Simulation summary

With DFT (PBEsol), we obtain for TiTaO4 (P-4m2) (at 12 GPa) a calculated energy gap of 0.00 eV.

With rSCAN, we obtain for a sheet of Pb2SSe a calculated energy gap of 1.63 eV.